Calculated properties

CuAl3P2Te2 (P-4m2)
functional: r²SCAN
lowest zone-center optical phonon frequency (negative if imaginary): 55.11 cm⁻¹

InAu2Pd (Fm-3m)
functional: HSE06
lowest zone-center optical phonon frequency (negative if imaginary): 90.84 cm⁻¹

Ta2Si (I4/mcm)
functional: r²SCAN
lowest zone-center optical phonon frequency (negative if imaginary): 110.0 cm⁻¹

ZnCuPdLa (R3m), -1.2% biaxial strain in the (11-20) plane
functional: r²SCAN
lowest zone-center optical phonon frequency (negative if imaginary): 82.26 cm⁻¹

BiHgRbF6 (P312)
functional: r²SCAN
lowest zone-center optical phonon frequency (negative if imaginary): -54.40 cm⁻¹
mean clamped-ion dielectric constant: 2.367
orientationally averaged refractive index in the long-wavelength limit: 1.538
ne − no: -0.163

ZnBe2PbSe4 (Pm)
functional: PET-MAD-S 1.6 (machine-learned potential)
lowest zone-center optical phonon frequency (negative if imaginary): 36.86 cm⁻¹

NiCuCo2Zr8 (P422)
functional: r²SCAN
lowest zone-center optical phonon frequency (negative if imaginary): 87.26 cm⁻¹

CaHOF (R3m), +0.8% biaxial strain in the (0001) plane
functional: HSE06
lowest zone-center optical phonon frequency (negative if imaginary): 229.6 cm⁻¹

In2Al2PSb3 (P3m1)
functional: PBEsol
lowest zone-center optical phonon frequency (negative if imaginary): 24.07 cm⁻¹
directionally averaged lattice thermal conductivity κL at room temperature: 5.420 W/m-K
average lattice thermal conductivity of the isotopically pure crystal at room temperature: 5.444 W/m-K

Cr3Si (trichromium silicide) (Fm-3m), -0.8% uniaxial strain along [001]
functional: SevenNet-0 (machine-learned potential)
lowest zone-center optical phonon frequency (negative if imaginary): 64.30 cm⁻¹

TaNbGe (Fmmm)
functional: r²SCAN
lowest zone-center optical phonon frequency (negative if imaginary): 75.70 cm⁻¹

Pb2CsF5 (I4/mmm), -0.8% uniaxial strain along [100]
functional: PBEsol
lowest zone-center optical phonon frequency (negative if imaginary): 46.88 cm⁻¹
mean clamped-ion dielectric constant: 3.350
orientationally averaged refractive index in the long-wavelength limit: 1.830